First-principles data

cubic SiN2 in Pa-3, B substituting for Si (B_{Si}), 1/16 substitution / r²SCAN / calculated widest DOS gap near the Fermi level E_F 5.406 eV / calculated HOMO-LUMO energy gap ΔE_HL 0.000 eV
metacinnabar (HgS), Ti substituting for Hg (Ti_{Hg}), 1/27 substitution / HSE (remark: doubtful: a missing or small moment may come from starting with too little spin, or none) / net magnetic moment of the simulation cell (spin only) 0.000 μB / maximum local spin moment 0.000 μB
tetragonal Cs2MoOCl5 (100) surface in I4mm, 3.6 Å thick film / HSE12s / ionisation energy 6.98 eV
monoclinic WSnS4 in C2/m / r2SCAN+D3(BJ) / lattice constant a 24.58 Å / lattice parameter b 3.363 Å / c-axis lattice parameter 6.237 Å / D_calc 5.714 g cm⁻³ / mean nearest-neighbour distance 2.438 Å / angle between the a and c axes of the conventional cell 103.8 °
2H-GaS, Si substituting for Ga (Si_{Ga}), 1/16 substitution / rVV10 / substitution energy 1.71 eV
YMnCo4 in F-43m, neutral Mn-on-Y antisite, 24-atom cell / optPBE-vdW / average DOS within approximately ±0.4 eV of the Fermi level 1.127 states/eV per atom / spin polarization P close to the Fermi level -56.54 % / net magnetic moment of the simulation cell (spin only) 41.8 μB / maximum local spin moment 3.623 μB
monoclinic Rb2Zn2OS2 in C2/m, neutral native S interstitial (S_{i}), 28-atom supercell, referenced to the pure elements / HSE / formation enthalpy 1.39 eV
trigonal Ba2Rh in P-3m1 / PET-OMAD-S (machine-learned potential) / stiffness matrix element C44 25.64 GPa / Poisson's ratio (Voigt–Reuss–Hill average) 0.103 / polycrystalline longitudinal sound velocity 2.850 km/s / speed of sound (shear waves, polycrystal) 1.896 km/s / elastic-constant Debye temperature T_D 178.1 K
orthorhombic ScTaC2 in Pmmn, neutral Sc-site vacancy (V_{Sc}), 32-atom supercell, referenced to the pure elements / GGA-PBEsol / formation enthalpy 7.84 eV
hexagonal Ti2Co3Si (10-10) surface in P63/mmc, 4.1 Å thick film / r2SCAN+rVV10 / average DOS within approximately ±0.2 eV of the Fermi level 0.971 states/eV per atom
Rh3NiGa2 in P4/mmm, (110) surface, 8.4 Å film / r²SCAN (remark: doubtful) / spin polarization P close to the Fermi level -19.34 %
monoclinic InGa5Se5S in Cm, ultrathin sheet, 1 ML / rVV10 (remark: doubtful) / electron affinity 4.35 eV